{"formula": "Sr₃MgAg₂", "sg": "P4/mmm, No. 123", "xc": "MS0", "E_form [eV/atom]": -0.17}
{"formula": "Zn₃S₂Te", "sg": "P6₃mc, No. 186", "xc": "DFT-PBEsol", "G_Hill [GPa]": 29.62, "Young's modulus (Voigt–Reuss–Hill average) [GPa]": 77.13, "C11 [GPa]": 106.8, "C12 [GPa]": 47.35, "C13 [GPa]": 37.73}
{"formula": "LaYCu₂S₄", "sg": "P-3m1, No. 164", "case": "(11-20)-plane biaxial strain: +0.75%", "xc": "DFT-HSE06", "theoretical minimum direct band gap [eV]": 3.336}
{"formula": "LiCuInAlS₄", "sg": "I-4, No. 82", "xc": "DFT-PBEsol", "K0 [GPa]": 61}
{"formula": "La₄CdNiO₄", "sg": "Cmmm, No. 65", "xc": "DFT (LDA)", "electronic density of states near the Fermi level (within about 0.4 eV) [states/eV per atom]": 0.528}
{"formula": "Cu2InAlSeS3", "sg": "P1", "xc": "GAM", "average volume per atom [Å^3/atom]": 22.0}
{"formula": "CaSnSe₂", "sg": "P4/mmm, No. 123", "xc": "DFT-r2SCAN", "density ρ [g/cm^3]": 4.899, "mean NN distance [Å]": 2.992, "cell length a [Å]": 4.236, "unit-cell parameter c [Å]": 5.984, "mean distance between the selenium site and the 6 closest atoms [Å]": 2.994}
{"formula": "Li₂HfO₃", "sg": "Cmmm, No. 65", "xc": "SCAN+rVV10", "average volume per atom [Å^3/atom]": 10.3}
{"formula": "TaNbMo3", "sg": "I4mm", "xc": "optB88-vdW", "remark": "doubtful: it includes the strain energy of another functional's geometry", "E_form [eV/atom]": -0.16}
{"formula": "pyrochlore Lu₂Hf₂O₇", "xc": "DD-RSH-CAM", "theoretical band-gap energy [eV]": 5.55}
{"formula": "RuO2", "sg": "P42/mnm", "case": "+3.38% shear strain between [100] and [001]", "xc": "PET-OMat-S (machine-learned potential)", "energy difference ΔE with respect to the unstrained lattice [meV atom⁻¹]": 4.371, "shear stress [GPa]": 3.887}
{"formula": "CaMnAs", "sg": "P4/nmm, No. 129", "xc": "r2SCAN+D3(BJ)", "remark": "doubtful", "average volume per atom [Å^3/atom]": 20.4}
{"formula": "Hg₄As₅P₃", "sg": "P1, No. 1", "xc": "DFT-PBEsol", "E_form [eV/atom]": 0.06}
{"formula": "Mg₂La₃ScZr₂O₂", "sg": "Fmmm, No. 69", "xc": "DFT-PBEsol", "remark": "doubtful: the cell and its end members may not have kept one structure", "E_mix (ref. MgSc₂ZrO and MgLa₂ZrO, both P4/mmm) [meV atom⁻¹]": 36.91}
{"formula": "Be₂SnGeAs₄", "sg": "I-4, No. 82", "case": "(001)-plane biaxial strain: -1%", "xc": "DFT-HSE06", "theoretical band-gap energy [eV]": 1.25}
{"formula": "TiRuNiAl", "sg": "F-43m, No. 216", "xc": "rMS-RPBEl", "remark": "doubtful: the average over energy may be far from the value at the Fermi level itself, and can even change the other way", "electronic density of states near the Fermi level (within about 0.2 eV) [states/eV per atom]": 0.730}